| formula | symmetry | case | functional | remark | result |
|---|---|---|---|---|---|
| Zn at the [1-10]-tilt Σ11 (332) symmetric grain boundary in fcc Cu | - | taking the place of copper atoms, 0.83 solute atoms per square nanometre | r²SCAN + Landauer transport | this method missed its lab check on pure metals' clean boundaries; may not be converged | excess specific resistance relative to the clean boundary -0.005 fΩ m²; area-specific resistance 0.177 fΩ m²; mean electron reflection probability 16.6 %; Landauer conductance per unit area 0.9353 ×10¹⁵ S/m² |
| short-circuited W(110)/Pca2_1-ZrO$_{2}$(001)/W(110) heterostructure | - | 8 cation planes thick, bcc W strained to fit the film, abrupt single-domain model, polarization counted from cubic fluorite, with 1/2 F added for each outermost cation at its top interface, polarized away from the top interface, at the interface that the polarization points toward | r²SCAN+rVV10 | not checked against measurements | distance between the film's outermost cation plane and the first electrode plane 2.55 Å; electrode rumpling (first atomic layer) 0.34 Å; σ$_{Bader}$ (electrode half next to the interface) 0.02 e/nm²; average net charge on the film's outermost oxygen atoms from Bader analysis -1.27 e; height of the film's outermost O atom relative to its last cation plane 0.92 Å |
| clean MgO(100) slab | - | surface Mg atom (bonded to 5 O, and to F of the adsorbate; 2.2 Å below the adsorbate-free surface's top heavy atom; one of 2 alike) beside reacted hexafluorobutadiene (split into C4F5 (on Mg and O) and F (on Mg)), adsorbed at a surface density of 0.71 × 10¹⁴ per cm² | r²SCAN+rVV10 | other products may be lower | shortest Mg-O bond distance 2.06 Å; Mg-O bond length (max) 2.09 Å; magnesium–fluorine bond distance to the adsorbate 2.12 Å |
| bare Ta(110) surface | - | ordered monolayer of the sulfonic acid C4H10O3S (R-SO3H → RSO3* + ½ H2, R = butyl) | r²SCAN+rVV10 on rev-vdW-DF2 geometries | not checked against measurements; a small difference, which magnifies errors | differential reaction energy per molecule from 3.72 to 4.35 molecules/nm² (negative = favorable) -2.7 eV; differential reaction energy per molecule from 4.35 to 5.21 molecules/nm² (negative = favorable) -2.6 eV |
| aqueous MoO$_{2}$(OH)-OMoO$_{2}$OH + F⁻ reaction (Mo–O cleavage, MoO$_{3}$ cluster model) | - | 1 further explicit water, [etchant] = 1 M, path with the metal binding the incoming group first | PBE0-D3(BJ)/SMD//B3LYP-D4 | this method missed its lab check; the metal has fewer neighbors than in many solids, so may react far more easily than its film; the metal may hold too few waters; with so few waters the barrier may be far off; ωB97M-V's barriers on metals are below measured ones; forms with a further bridge, which can be much lower, were left out | activation free energy at 25 °C (largest rise from the reactants or any earlier minimum) 23.8 kJ mol⁻¹; lg(k/s⁻¹) per bond from Eyring theory at 25 °C and c(etchant) = 1 mol/L 8.6 |
| bare Ag(111) surface | - | ordered monolayer of the alkyne C12H5F17 (R-C≡CH → RCC* + ½ H2, R = 1H,1H,2H,2H-perfluorodecyl), packing density 2.78 molecules/nm², 1 per supercell | rev-vdW-DF2 | not checked against measurements | reaction energy per molecule relative to the uncoated surface and gas-phase molecules (negative = favorable) -0.71 eV; SAM formation energy per area vs the unfunctionalized surface and gas-phase precursor (favorable when negative) -2.0 eV/nm²; surface work function prior to functionalisation 4.77 eV |
| Mo(110)-(2×1) with 0.5 ML of O in threefold hollow sites | - | O atom (bonded to C and Si; one of 2 alike) of intact adsorbed Si(OEt)4, adsorbed at a surface density of 0.89 × 10¹⁴ per cm² | r²SCAN ΔSCF on r²SCAN+rVV10 geometries | not checked against measurements; at best metastable, as a reacted form is lower; the hole is probably overscreened in this small cell | core-level O 1s binding-energy shift (relative to O bonded to C and Si in gaseous Si(OEt)4, after adding the adsorbate-free surface's work function) 0.24 eV; final-state (screening) part of the O 1s shift (relative to O bonded to C and Si in gaseous Si(OEt)4, after adding the adsorbate-free surface's work function) -1.34 eV |
| reaction Si3H8* → SiH3SiH2* + SiH3* on Co/Si-terminated CoSi(100) precovered with 1.9 (EtCp) per nm² | - | supercell area of 1.56 nm² | RPBE//rev-vdW-DF2 | it may split as it lands | reaction barrier measured from the adsorbed reactant 0.49 eV |
| interstitial hydrogen near the interface between amorphous HfO$_{2}$ and monolayer WSe$_{2}$ | - | 0.4 Å into monolayer WSe$_{2}$ from interface 2, bonded to 1 O in charge state +1 and to 1 Hf in charge state -1 | HSE06+D3(BJ) | one site in one model; one charge is only metastable; its depth differs with its charge; this method missed its lab check; includes rebonding | mass-weighted distortion ΔQ (+1/-1) 7.4 amu^½ Å |
| trivalent silicon center (three Si-Si back bonds) plus added fluorine near the (001) Si/HfSiO$_{4}$ boundary | - | 0.6 Å inside the Si from interface 2, where its bottom (001) surface meets HfSiO$_{4}$ | HSE06 hybrid DFT | one site in one model; shallow levels aren't counted; a lower structure may be missing | q for all E$_{F}$ within the Si band gap 0.00 e |
| ferroelectric orthorhombic (Pca2_1) Hf$_{0.5}$Zr$_{0.5}$O$_{2}$ with 3.12% uncompensated oxygen vacancies (per O site) | - | (001) film, -2% biaxial strain, Hf$_{16}$Zr$_{16}$O$_{62}$ SQS cell, single domain, axis 1 = long axis, axis 3 ∥ P (fluorite reference) | DFT-LDA | not checked against measurements | piezoelectric coefficient e$_{33}$ -1.45 C m⁻²; piezoelectric coefficient e$_{31}$ -0.69 C m⁻²; piezoelectric coefficient e$_{32}$ -1.58 C m⁻²; piezoelectric coefficient e$_{15}$ -0.01 C m⁻²; piezoelectric coefficient e$_{24}$ 0.89 C m⁻² |
| C_O + H near the interface of amorphous Al$_{2}$O$_{3}$ on amorphous InGa$_{3}$Zn$_{2}$O$_{8}$ | - | z = 1.8 Å into amorphous InGa$_{3}$Zn$_{2}$O$_{8}$, with z = 0 at interface 1 | HSE06 hybrid DFT | one site in one model; the passivant doesn't stay bonded at the defect; its depth differs with its charge | integrated spin density in charge state +4 1 Bohr magnetons; maximum on-site spin moment from Hirshfeld partitioning, on Ga, charge state +4 0.43 Bohr magnetons |
| the gas-phase oxidative addition RuCl4 + CH3CH2I → Ru(C2H5)Cl4I | - | - | ωB97X-D3(BJ) (ωB97X-V for some structures) | a ground state's spin is unsure; spin-contaminated; a species has a lower, rearranged form; a species is a high-lying triplet, not what would really form | ΔS$_{r}$(T = 298 K, P = 1 bar) -147.0 J/(mol K); ZPE contribution to the enthalpy of reaction 0.4 kJ mol⁻¹ |
| H-terminated Ge(001)-(2×1) except at the reaction site | - | reaction PCl3(g) → PCl2* + Cl* (dissociative adsorption) at the two atoms of one dimer (bare Ge and bare Ge), 2.56 nm² supercell | rev-vdW-DF2//r²SCAN+rVV10 | r2SCAN+rVV10 missed its lab check on barriers; a higher saddle may lie on the way | transition-state energy relative to the adsorbed state 0.54 eV; E$_{TS}$ − E(separated reactants) -0.16 eV; ΔE‡_rev 1.79 eV; overall barrier height, largest energy difference between any state and a later, higher one 0.54 eV |
| (-111) twin boundary in monoclinic HfO$_{2}$ with N substituted on an O site | - | charge state -1, single solute atom in a 1.32 nm² boundary cell | DD-PBE0 | not checked against measurements; no finite-size charge correction; the two grains differ in potential | solute binding energy at the most stable site relative to a substitutional site in bulk HfO$_{2}$, negative if bound -0.17 eV |
| cubic MgZn$_{3}$Se$_{4}$ | P-43m | interstitial Si, ordered structure, atoms exchanged with the bulk elements | rev-vdW-DF2 with HSE06 band edges | a lower state may be missing; not checked against measurements | defect formation energy E^f for a mid-gap Fermi level 3.05 eV; energetically most favorable charge state, Fermi level halfway between VBM and CBM 2 e |